Compound & Space group & Method & Magnetic moment [μB per atom] \\
\hline
YFe$_{2}$Co & R-3m & DFT (PBE) & 1.38 \\